Calculated properties

formula & case & method & gain in potential energy (at 72.39 fs) [eV] & gain in potential energy (at 84.35 fs) [eV] & gain in potential energy (at 96.89 fs) [eV] & gain in potential energy (at 109.94 fs) [eV] & gain in potential energy (at 123.14 fs) [eV] \\
\hline
surface obtained by adding 3.4 HBr units per nm² to clean Si(100) with p(2×2) dimer buckling & recoil ejection of SiBr from the surface, kick along the outward normal to the group SiBr as a whole, which has 3 Si-Si bonds to the surface and whose Si lies 2.07 Å below the highest atom, 1.18 nm² cell at 0 K, one trajectory after a recoil of 19.03 eV & r2SCAN molecular dynamics & 8.41 & 9.27 & 9.86 & 10.25 & 10.32 \\